r²SCAN predicts that triclinic Bi8TiF6 (space group P1) has a magnetic moment of 0.00 μ_B/atom. r²SCAN gives orthorhombic BeAl2GeN4 (space group Pmn21) an average volume per atom of 9.8 Å3/atom. HSE06 gives orthorhombic Zn3SeS2 (space group Cmc21) a theoretical bandgap energy of 3.09 eV. r²SCAN predicts that tetragonal MnCuSi2P4 (space group I-4) has a calculated density of 3.33 g/cc, an energy above the convex hull of competing phases of 69 meV/atom, a cohesive energy (E_coh) of 4.03 eV per atom and an electronic density of states at the Fermi level N(E_F) of 0.29 per eV per atom.